Simulation summary

Calculations on CdSiN₂ [I4̄2d, No. 122] (at 8 GPa) with DFT-HSE06 yield a calculated band gap of 3.32 eV.
With DFT-PBEsol, we obtain for Hg₂Cd₅S₆Se [Imm2, No. 44] a calculated band gap of 0.25 eV.
Calculations on Hf₃GeO₈ [P4̄3m, No. 215] with DFT-HSE06 yield a calculated band gap of 6.11 eV.
With DFT-HSE06, we obtain for LaSH [P6̄m2, No. 187] a calculated band gap of 2.88 eV.
Calculations on Sn₂MgPb₂S₅ [R3̄m, No. 166] (in the Pb₂CdSn₂S₅ lattice) with HISS yield a calculated band gap of 0.62 eV.
Calculations on RuTa₅ [Cmmm, No. 65] with DFT-HSE06 yield a calculated band gap of 0.00 eV.
With PBE0, we obtain for ordered Sn₀.₂₅Si₀.₂₅Ge₀.₅ [P4̄m2, No. 115] (under biaxial strain of -1.5% in the (001) plane) a calculated band gap of 1.29 eV.
With DFT-HSE06, we obtain for TiTaSi₂P₂ [P4mm, No. 99] a calculated band gap of 0.00 eV.